TiTa₄Mn₅ intermetallic in P4/mmm, tetragonal was studied in r²SCAN, where its elastic stiffness constant C33 equals 467.1 GPa, its elastic stiffness constant C44 equals 85.02 GPa, its Poisson's ratio (Voigt–Reuss–Hill average) equals 0.293, its longitudinal sound speed in the polycrystalline material equals 5.596 km s⁻¹, its aggregate shear-wave velocity V_S equals 3.027 km s⁻¹ and its θ_D from the mean sound velocity equals 418.3 K. Within G0W0+BSE, Sc₂Si₄O₁₁ in P1̄, triclinic (under 6 GPa) is found to have a lowest direct exciton binding energy of 1.468 eV, a first bright exciton energy E_X of 6.335 eV and a real part of the complex refractive index at 589 nm with excitonic effects of 1.651.